{"formula": "cubic HfN(100) covered by pyrite-type PdSb₂(100)", "xc": "r2SCAN+rVV10", "work of separation per unit area [J/m^2]": 1.77, "shortest distance across the interface [Å]": 2.88, "V_CPD [eV]": 2.58}
{"formula": "monoclinic InNbO₄(110) covered by cubic AlSb(110)", "xc": "r2SCAN+rVV10", "work of separation per unit area [J/m^2]": 1.06, "shortest distance across the interface [Å]": 1.74, "interfacial dipole energy [eV]": 0.32}